Cl on the Ir site at the coincidence interface between IrAl(110) and O-terminated α-quartz SiO2(0001), ground-state solute site, one solute per 1.27 nm² of interface, lattice-matched at 10:6 surface cells with a 0° twist, SiO2 strained by 1.4% and -0.6%; DFT (r2SCAN) (remark: an idealized interface, with no sites tried inside the SiO2; the partner has distorted; the host has moments that may be an artifact); closest Cl-Ir separation at the solute atom 2.39 Å; closest Cl-O separation at the solute atom 3.03 Å; closest Cl-Al separation at the solute atom 3.18 Å; closest Cl-Si separation at the solute atom 3.29 Å; Bader charge of the Cl solute -0.46 e; Voronoi atomic volume of segregated Cl 21.0 Å^3